Computed values

r2SCAN meta-GGA run on cubic PaO2 (protactinium(IV) oxide) (space group Fm-3m) finished: lattice constant a = 5.437 Å, density = 10.87 g/cm³, mean distance to the nearest neighbour = 2.354 Å, shortest distance between two atoms = 2.354 Å [experiment: a = 5.505 Å, density 10.45 g/cm³ (fluorite)]